r²SCAN predicts that RuTa<sub>3</sub>S<sub>6</sub> (space group P6<sub>3</sub>22) has a magnitude of C<sub>Q</sub>(S) of 8.30 MHz and a highest-frequency S NQR line of 4.16 MHz. r2SCAN+U gives SrCoF<sub>6</sub> (space group C2/m) a magnitude of C<sub>Q</sub>(Co) of 135 MHz and a highest-frequency Co NQR line of 27.3 MHz. r2SCAN+rVV10 predicts that RbCeGaS4 (space group P21/m) has a magnitude of C<sub>Q</sub>(Ga) of 13.3 MHz and a highest-frequency Ga NQR line of 7.07 MHz. r2SCAN+rVV10 predicts that NbBeBi (space group Cmcm) has a magnitude of C<sub>Q</sub>(Be) of 0.347 MHz, a highest-frequency Be NQR line of 0.176 MHz, a V<sub>zz</sub> at the Bi nucleus of -28.5 ×10²¹ V/m², an asymmetry parameter of the electric field gradient at Bi of 0.28, a magnitude of C<sub>Q</sub>(Bi) of 291 MHz and a highest-frequency Bi NQR line of 48.1 MHz.